First-principles data

At the r2SCAN level, interstitial B at the Frank partial of vacancy type in Si (silicon) (space group Fd-3m) (Burgers vector 1/3⟨111⟩, line along ⟨110⟩, fault plane (111), core structure: 5/7 ring, with every atom fourfold, one defect per 15.4 Å of line) (remark: not checked against measurements) shows a charge transition level ε(0/-1) at the dislocation core, relative to the bulk VBM of 0.33 eV and an ε(+1/-1) − E_VBM in the bulk of 0.64 eV.

At the r2SCAN level, Fe substituting for B at the B core of a 30° Shockley partial in BAs (boron arsenide) (space group F-43m) (Burgers vector 1/6⟨112⟩, line along ⟨110⟩, glide plane (111), core structure: glide set, with its core atoms paired along the line, one defect per 13.5 Å of line) (remark: not checked against measurements; an electronic state is unsure) shows a charge transition level ε(+1/0) at the dislocation core, relative to the bulk VBM of 0.16 eV, an ε(+1/0) − E_VBM in the bulk of 0.34 eV, an ε(0/-1) − E_VBM in the bulk of 0.47 eV and an ε(-1/-2) − E_VBM in the bulk of 1.37 eV.

At the r2SCAN level, a vacancy on the Ga sublattice at the Ga core of the vacancy-type Frank partial in GaAs (gallium arsenide) (space group F-43m) ((111) stacking fault bounded by a 1/3⟨111⟩ partial running along ⟨110⟩, minimum-energy core found, linear defect density 1 per 16.0 Å) (remark: not checked against measurements) shows an ε(+1/-1) − E_VBM in the bulk of 0.19 eV, an ε(-1/-2) − E_VBM in the bulk of 0.30 eV and an ε(-2/-3) − E_VBM in the bulk of 0.53 eV.

At the HSE06 on r2SCAN geometries level, silicon on the gallium sublattice at the P-core 30° Shockley partial dislocation in GaP (gallium phosphide) (space group F-43m) (Burgers vector 1/6⟨112⟩, line along ⟨110⟩, glide plane (111), core structure: glide set, with its core atoms paired along the line, one defect per 15.4 Å of line) (remark: not checked against measurements; includes the potential of a charged line, which depends on the cell) shows a charge transition level ε(+1/-1) at the dislocation core, relative to the bulk VBM of 1.03 eV.

According to r2SCAN, Cl_C at the C core of the basal-plane 30° Shockley partial dislocation in SiC (silicon carbide) (space group P6₃mc) (4H polytype, Burgers vector 1/3⟨1-100⟩, line along ⟨11-20⟩, glide plane (0001), core structure: glide set, with its core atoms paired along the line, one defect per 12.3 Å of line) (remark: not checked against measurements) has a charge transition level ε(+2/+1) at the dislocation core, relative to the bulk VBM of 0.60 eV, an ε(+3/+2) − E_VBM in the bulk of 1.36 eV, an ε(+2/+1) − E_VBM in the bulk of 1.81 eV, an ε(+1/0) − E_VBM in the bulk of 2.05 eV and an ε(0/-1) − E_VBM in the bulk of 2.45 eV.

According to r2SCAN, Si on Sb's site at the Ga core of the 90° Shockley partial in GaSb (space group F-43m) (Burgers vector 1/6⟨112⟩, line along ⟨110⟩, glide plane (111), core structure: glide set, with the double-period reconstruction, one defect per 17.3 Å of line) (remark: not checked against measurements; includes the potential of a charged line, which depends on the cell) has a charge transition level ε(+1/-1) at the dislocation core, relative to the bulk VBM of 0.10 eV.

At the r2SCAN level, Ge on an interstitial site at the Shockley partial with a 90° angle between Burgers vector and dislocation line in Ge (germanium) (space group Fd-3m) (Burgers vector 1/6⟨112⟩, line along ⟨110⟩, glide plane (111), core structure: glide set, with the single-period reconstruction, one defect per 16.1 Å of line) (remark: not checked against measurements) shows an ε(+2/0) − E_VBM in the bulk of 0.17 eV.

At the HSE06 on r2SCAN geometries level, Mg interstitial at the c-type screw TD in AlN (aluminum nitride) (space group P6₃mc) (b = [0001], line direction [0001], lowest-energy core found, one defect every 10.0 Å along the line) (remark: not checked against measurements) shows an ε(-1/-2) − E_VBM in the bulk of 5.46 eV.

At the r2SCAN level, Cu interstitial at the Al core of the perfect 60° dislocation in AlAs (aluminum arsenide) (space group F-43m) (Burgers vector 1/2⟨110⟩, line along ⟨110⟩, glide plane (111), core structure: glide set, with a 5/7 ring and a single period, one defect per 16.1 Å of line) (remark: not checked against measurements; includes the potential of a charged line, which depends on the cell) shows a charge transition level ε(+1/0) at the dislocation core, relative to the bulk VBM of 0.62 eV and a charge transition level ε(0/-1) at the dislocation core, relative to the bulk VBM of 0.79 eV.